Calculations on near-interfacial V_O defect with one N atom added, a-HfO2 on a-In2O3 (within non-crystalline HfO2, 2.0 Å from interface no. 1) with r²SCAN (remark: one site in one model; one charge is only metastable; the defect moves or rebonds away from this site; includes a wider rearrangement of the stack; the same calculation in HSE06 missed its lab check) yield a Fermi level above the amorphous In2O3 VBM at which charge states +4 and +3 have equal formation energy of 1.41 eV and a Fermi level above the amorphous In2O3 VBM at which charge states +4 and +1 have equal formation energy of 1.17 eV.